Calculated properties

| crystal | case | functional | remark | energy of the unreacted molecule adjacent to the bond vs. the isolated molecule and guest-free glass [eV] |
|---|---|---|---|---|
| a-Si3N4 | reaction Si-N + NH3 → Si-NH2 + H-N of one molecule with one Si-N bond, attack on Si bonded to 4 N, cleaving one typical 1.74 Å bond to N that links 3 Si, at 118° and 124° to that bond | rev-vdW-DF2 on r2SCAN+rVV10 geometries | not checked against measurements; a learned potential made the glass; other bonds change too | 1.82 |
| a-GeS2 | reaction Ge-S + HF → Ge-F + H-S of one molecule with one Ge-S bond, attack on the Ge of an GeS2 unit at one 2.35 Å bond chosen for a low saddle point, leaving S shared by 2 Ge with a bridging angle of 83° | PBE0-D3(BJ) on r2SCAN+rVV10 geometries | not checked against measurements; a learned potential made the glass | -0.21 |
| amorphous SiO2 with one OH group to six Si (modelled as Si36O75H6) | reaction Si-OH + NH3 → Si-NH2 + H2O of one molecule with one Si-OH bond, at one 1.61 Å bond picked for a low transition state, with the attacked Si bonded to 4 O, and the leaving O to 1 H and 1 Si at an angle of 131° to the bond | PBE0-D3(BJ) on r2SCAN+rVV10 geometries | not checked against measurements; the glass is a bond-switching model | -0.27 |
| a-SiOCN (11 at.% H, Si40O40N18C10H14 supercell) | reaction Si-N + HF → Si-F + H-N of one molecule with one Si-N bond, a single 1.72 Å bond taken as typical, Si under attack has 2 Si–O and 2 Si–N bonds, leaving N bridges 3 Si with angles of 118° and 118° to the attacked bond | rev-vdW-DF2 on r2SCAN+rVV10 geometries | not checked against measurements; the glass is a bond-switching model | -0.18 |
| hydrogenated amorphous silicon carbon nitride (SiCN:H) with 21 at.% H (model composition Si46N32C26H28) | reaction Si-H + H2O → Si-OH + H2 of one molecule with one Si-H bond, scissile bond 1.49 Å, one site picked for a low-lying TS, Si reaction center bound to 1 H, 1 N and 2 C, departing H bound to 1 Si | PBE0-D3(BJ) on r2SCAN+rVV10 geometries | not checked against measurements; the glass is a bond-switching model; this glass's gap and easiest reactions may be those of defects | -0.82 |
| borosilicate glass with four B to 15 Si (modelled as Si30B8O72) | reaction Si-O + H2O → Si-OH + H-O of one molecule with one Si-O bond, at one 1.62 Å bond picked as typical, with the attacked Si bonded to 4 O, and the leaving O to 2 Si at an angle of 136° to the bond | r2SCAN on r2SCAN+rVV10 geometries | not checked against measurements; the glass is a bond-switching model | 0.11 |
| a-HfO2 | reaction Hf-O + CH3OH → Hf-OCH3 + H-O of one molecule with one Hf-O bond, site: one bond selected for low TS energy, length: 2.4 Å, attacked Hf neighbours: 6 O, leaving O neighbours: 4 Hf, angles to the bond at O: 88°, 122°, 132° | r2SCAN+rVV10 | not checked against measurements; a learned potential made the glass; other bonds change too; the search is unsure in glasses with a metal | -0.21 |
| P2O5-SiO2 glass with an atomic ratio Si:P of 8:1 (model composition Si32P4O74) | reaction P-O + HF → P-F + H-O of one molecule with one P-O bond, at a single typical bond 1.55 Å long, where the attacked phosphorus has 4 P–O bonds and the leaving oxygen has 1 O–P and 1 O–Si bonds 147° apart | r2SCAN+rVV10 | not checked against measurements; the glass is a bond-switching model | -0.67 |
| a-SiC:H (42 at.% H, Si40C44H60) | reaction Si-H + HF → Si-F + H2 of one molecule with one Si-H bond, a single 1.49 Å bond taken as typical, Si under attack has 2 Si–H and 2 Si–C bonds, leaving H is bonded to 1 Si | r2SCAN on r2SCAN+rVV10 geometries | not checked against measurements; the glass is a bond-switching model | -0.27 |
| a-Si4O5N2 | reaction Si-N + HF → Si-F + H-N of one molecule with one Si-N bond, a single 1.71 Å bond taken as typical, Si under attack has 1 Si–O and 3 Si–N bonds, leaving N bridges 3 Si with angles of 113° and 119° to the attacked bond | PBE0-D3(BJ) on r2SCAN+rVV10 geometries | not checked against measurements; a learned potential made the glass | -0.42 |
| a-SiO2 | reaction Si-O + CH3OH → Si-OCH3 + H-O of one molecule with one Si-O bond, attack on the Si of an SiO4 unit at one 1.64 Å bond chosen for a low saddle point, leaving O shared by 2 Si with a bridging angle of 128° | r2SCAN+rVV10 | not checked against measurements; a learned potential made the glass | -0.33 |
| hydrogenated amorphous silicon carbonitride (SiCN:H) with 39% H (modelled as Si36N22C28H54) | reaction Si-N + HF → Si-F + H-N of one molecule with one Si-N bond, at one 1.76 Å bond picked for a low transition state, with the attacked Si bonded to 1 H, 1 N and 2 C, and the leaving N to 3 Si at angles of 106° and 117° to the bond | r2SCAN on r2SCAN+rVV10 geometries | not checked against measurements; the glass is a bond-switching model | -0.36 |
| Si22C22O33H66 supercell representing low-k OSG (SiCOH) with one terminal methyl per Si | reaction Si-O + HCl → Si-Cl + H-O of one molecule with one Si-O bond, attack at the Si of one SiO3C1 unit, 1.61 Å bond taken as typical, leaving O shared by 2 Si with a bridging angle of 149° | rev-vdW-DF2 on r2SCAN+rVV10 geometries | not checked against measurements; the glass is a bond-switching model | -0.49 |
| porous organosilicate glass (SiCOH) with two methyl groups to three Si (modelled as Si27C18O45H54) | reaction Si-O + HF → Si-F + H-O of one molecule with one Si-O bond, at one 1.62 Å bond picked as typical, with the attacked Si bonded to 3 O and 1 C, and the leaving O to 2 Si at an angle of 141° to the bond | r2SCAN+rVV10 | not checked against measurements; the glass is a bond-switching model | -0.43 |
| a-LaAlO3 | reaction La-O + H2O → La-OH + H-O of one molecule with one La-O bond, one reaction site selected for a low transition state, bond length 2.5 Å, 6 O on the attacked La, 1 Al and 3 La on the leaving O, angles to that bond at O of 91°, 111° and 141° | r2SCAN+rVV10 | not checked against measurements; a learned potential made the glass; other bonds change too; the search is unsure in glasses with a metal | -0.92 |
| a-Al2O3 | reaction Al-O + H2 → Al-H + H-O of one molecule with one Al-O bond, attack on Al bonded to 5 O, cleaving one typical 1.78 Å bond to O that links 3 Al, at 129° and 136° to that bond | r2SCAN+rVV10 | not checked against measurements; a learned potential made the glass; the search is unsure in glasses with a metal | 0.27 |